monoclinic CuCo3(PO4)4 (Pm); r2SCAN+U (remark: without LO-TO splitting); highest phonon wavenumber at q = 0 (without LO–TO splitting): 1157 cm^-1
hexagonal Ni6Si2B (P-62m); r²SCAN (remark: has imaginary modes; without LO-TO splitting); highest phonon wavenumber at q = 0 (without LO–TO splitting): 582 cm^-1
Ag3AuO2 (R-3m); r²SCAN (remark: without LO-TO splitting); highest phonon wavenumber at q = 0 (without LO–TO splitting): 551 cm^-1
MnVO4 (Imma); r2SCAN+U (remark: without LO-TO splitting); highest phonon wavenumber at q = 0 (without LO–TO splitting): 885 cm^-1